First-principles data

Compound	Symmetry	Functional	Crystal density [g/cm³]	E_hull (compound itself excluded from the hull) [meV per atom]	Crystal binding energy relative to isolated atoms [eV atom⁻¹]
Lu4Ni3O9	P-1, triclinic	r²SCAN	9.21	119	6.28